Computed values

According to LDA, InB2P3 (100) [Imm2, no. 44] (3.4 Å slab) has an ionization potential of 5.57 eV.
At the GGA-PBEsol level, GaAlP2 (11-20) [P3m1, no. 156] (5.8 Å slab) shows an ionization potential of 5.73 eV.
At the HSE level, the (11-20) surface of Cs2TiCl3Br3 [R3m] (11.1 Å film) shows an ionization potential of 7.29 eV.
According to GGA-PBE, Na2Zn2S3 (010) [P21/c, no. 14] (10.6 Å slab) has an ionization potential of 4.97 eV.
According to HSE06@PBE, Ge2N2O (010) [Cmc21, no. 36] (8.8 Å slab) has an ionization potential of 7.46 eV.
At the r²SCAN level, neutral Bi_Sb in a sheet of SnBiSbTe4 (28-atom supercell) (remark: doubtful) shows an ionization potential of 5.19 eV.
At the GGA-PBEsol level, the (001) surface of scheelite-type PbWO4 [I41/a] (6.0 Å film) shows an ionization potential of 6.11 eV.
At the HSE06@PBE level, tetragonal strontium dicarbide (110) [I4/mmm, no. 139] (14.6 Å slab) shows an ionization potential of 5.53 eV.
At the PBE0@PBE level, a sheet of InGaS2 [R3m, no. 160] (1L) (remark: doubtful) shows an ionization potential of 7.10 eV.
According to PBE+D3(BJ), Zn3S2Se (11-20) [P3m1, no. 156] (5.8 Å slab) has an ionization potential of 5.84 eV.
At the r²SCAN+D3(BJ)-ATM level, a sheet of Sn2S3Se shows an ionization potential of 6.54 eV.
According to r²SCAN+rVV10, a sheet of Sb2SSeTe [R3m] (2 layers) (remark: doubtful) has an ionization potential of 5.74 eV.
According to HSE06@PBE, the (110) face of tin(II) sulfide (SnS) [Pnma, no. 62] (5.6 Å slab) has an ionization potential of 5.47 eV. In experiments on SnS (Pnma), the ionisation energy is 4.71 eV (single crystal, 300 K, XPS).
At the vdW-DF-cx level, vacancy-ordered double perovskite cesium tin(IV) chloride (110) (3.7 Å slab) shows an ionization potential of 6.87 eV.
At the HSE06@PBE level, a sheet of Cd2AsPSe6 [R3, no. 146] (4-layer) shows an ionization potential of 6.39 eV.
According to AM05, the (11-20) surface of Ca2SbBr [P-6m2] (7.9 Å film) has an ionization potential of 3.51 eV.
According to PBE+D3(BJ), a sheet of ZrSSe [P-3m1, no. 164] (3-layer) (remark: doubtful) has an ionization potential of 5.99 eV.
According to GGA-PBEsol, the (11-20) surface of MgCdS2 [P3m1] (12.2 Å film) has an ionization potential of 6.28 eV.
According to r²SCAN+D4, MgCd2Zn3O6 (10-10) [P31m, no. 157] (5.1 Å slab) has an ionization potential of 5.82 eV.
At the GGA-PBEsol level, the (010) surface of HfSnO4 [P21/c] (7.2 Å film) shows an ionization potential of 7.75 eV.
According to HSE06@PBE, a sheet of MoSeTe [P63mc, no. 186] (2-layer) (remark: doubtful) has an ionization potential of 4.32 eV.
According to rev-vdW-DF2, a sheet of GeSb2S2Te2 [R3m, no. 160] (1L) (remark: doubtful) has an ionization potential of 5.31 eV.
According to PBE+D3, InGa2As3 (010) [Imm2, no. 44] (18.7 Å slab) has an ionization potential of 4.75 eV.
At the HSE06@PBE level, a (110) film of KNaH2 (roughly 10 Å in thickness, a {100} face of the cubic parent, outermost potassium substituted with silver) shows an ionization potential of 4.82 eV.
At the PBE+D3(BJ) level, a sheet of NbS2Cl2 [C2/m, no. 12] (2-layer) shows an ionization potential of 5.54 eV.
According to GGA-PBEsol, the (11-20) surface of Mg2STe [P3m1] (10.7 Å film) has an ionization potential of 5.66 eV.
According to LDA, a sheet of Al6TeSe3S2 (remark: doubtful) has an ionization potential of 6.11 eV.
According to GGA-PBEsol, the (100) face of zirconium dioxide (ZrO2) [P42/nmc, no. 137] (3.6 Å slab) has an ionization potential of 6.15 eV.
At the GGA-PBEsol level, SnSiO4 (010) [Cmmm, no. 65] (13.0 Å slab) shows an ionization potential of 7.33 eV.
According to optB88-vdW, a sheet of InGaSeTe [R3m, no. 160] (3-layer) (remark: doubtful) has an ionization potential of 4.92 eV.
According to LDA, anatase iridium dioxide (110) [I41/amd, no. 141] (5.5 Å slab) has an ionization potential of 5.81 eV.
At the rSCAN level, c-silicon (111) (6.3 Å film with H-terminated surfaces) shows an ionization potential of 5.13 eV.